First-principles data

When an O atom (bonded to 2 In and 2 Zn at 2.06 to 2.21 Å) in melt-quenched amorphous InGaZnO$_{4}$ (quench rate 270 K/ps) (defect-free, quenched sample 6) is calculated with LAK on r2SCAN geometries (remark: such values missed their lab check; a learned potential made the glass), the quadrupole coupling C_Q of ¹⁷O is 4.29 MHz.